According to optPBE-vdW, the Pd6Au5Ag (001) surface in P2/m (film thickness 20.6 Å) has a density of states within about 0.2 eV of the Fermi energy of 0.682 states/eV per atom.
At the HSE level, ordered ZrPtSn0.25Ge0.25Si0.5 in Pm shows a calculated band gap of 1.54 eV.
At the r²SCAN level, V2Ir3Al in P4/mmm shows a lattice constant a of 2.799 Å, a length of lattice vector c of 10.41 Å, a volumetric mass density of 14.36 g/cm³, an average distance from each atom to its closest neighbor of 2.620 Å and a minimum interatomic distance of 2.592 Å.
According to EAM (force field), PtPd6Ag2 in C2/m (remark: without LO-TO splitting) has a highest-frequency Γ mode without LO–TO splitting of 199 cm⁻¹.
At the GGA-PBEsol level, In substituting for Zn in Cu2ZnGaTe4 in I-42m (1 in 4) shows a substitutional energy of -0.11 eV.
At the r2SCAN+SOC level, the SrMg2InGe (100) surface in I4mm (film thickness 9.1 Å) (remark: doubtful) shows a density of states within about 0.2 eV of the Fermi energy of 0.356 states/eV per atom.
At the MACE-MPA-0 (machine-learned potential) level, a neutral Mg vacancy defect in MgSc3N in Pm-3m (35-atom host supercell, chemical potentials taken from the elemental phases) shows a defect formation enthalpy ΔHf of 2.05 eV.
According to GGA-PBEsol, the MoCo2Pt (100) surface in I-4m2 (film thickness 7.3 Å) has a total magnetic moment per atom of 0.42 Bohr magnetons per atom.
At the r²SCAN level, a neutral Ti-on-Pd antisite defect in Ti2Pd2InSb in Fdd2 (24-atom supercell) (remark: doubtful: the moment doesn't fit the electron count, so bands are partly filled on this k-mesh) shows a cell spin magnetic moment of 4.333 Bohr magnetons and a largest on-site spin moment of 1.298 Bohr magnetons.
According to HSE12, the PdHg (110) surface in P2_13 (film thickness 11.0 Å) (remark: doubtful: it includes the strain energy of another functional's geometry) has a specific surface energy of 0.84 J/m^2.
At the r²SCAN level, RhNiCu2 in C2/m shows a S-wave velocity of the polycrystalline material of 2.749 km s⁻¹ and a Debye temperature derived from elastic moduli of 402.8 K.
According to HSE, the K2HgGeSe4 (100) surface in I-42m (film thickness 7.9 Å) has a specific surface energy of 0.16 J/m^2.
According to HSE06+D3(BJ), ZrSn4S2Se8 in P1 has a calculated largest spacing between adjacent energy levels near the Fermi level of 0.855 eV and a calculated energy gap between occupied and unoccupied states of 0.855 eV.
According to r2SCAN+D3(BJ), ordered InTe0.5Se0.5 in P6_3mc has a heat of formation of -0.54 eV per atom.
At the BEEF-vdW level, Cd8O2Se5S in P1 shows a volume of 26.2 A^3/atom.
At the optB88-vdW level, the (100) surface of Li3NbO4 (lithium orthoniobate) in I4/mmm (film thickness 4.1 Å) shows an E_vac − E_VBM of 6.28 eV.